DFT results

r2SCAN+rVV10 on rev-vdW-DF2 geometries predicts that an ordered monolayer of the thiol C7H8S (R-SH → RS* + H*, R = benzyl, H* on a surface anion) on uncoated AlN(10-10) substrate (remark: this kind of calculation missed its lab check) has a most stable coverage by energy per molecule (among 2.59, 3.24 and 4.32) of 2.59 molecules/nm².